DFT results

Task: estimate the r²SCAN+rVV10 result for the etch step (*Si)2(*SiH)Si(OH) + H2O(g) → (*Si)(*SiH)Si(OH)2 + *SiH (H2O breaking the Si-Si back bond) on Si(100)-(2×1):H with one H per dimer atom (periodic slab with a lateral area of 1.18 nm²).
Answer: ΔZPE‡ (relative to the adsorbed state) -0.06 eV, ZPE correction to the transition-state energy relative to the separated reactants 0.02 eV, ZPE correction to the reactant adsorption energy 0.08 eV and ΔE_ZPE for forming the product from the separated reactants 0.02 eV

Q: What does r²SCAN+rVV10 give for the etch step (*O)2SiF2 + HF(g) + HF(g) → (*O)SiF3 + *OH + HF(g) (HF breaking the Si-O back bond, with a second HF as the proton's relay; once the site has reacted with 1 HF) on F-terminated α-cristobalite SiO2(101) (4.9 F nm⁻²) (periodic slab with a lateral area of 1.63 nm²)?
A: The ΔZPE‡ (relative to the adsorbed state) is -0.06 eV, the ZPE correction to the transition-state energy relative to the separated reactants is 0.08 eV, the vibrational zero-point term in the energy of co-adsorption of both unreacted molecules is 0.14 eV and the ΔZPE of reaction (isolated reactants to isolated products) is 0.10 eV.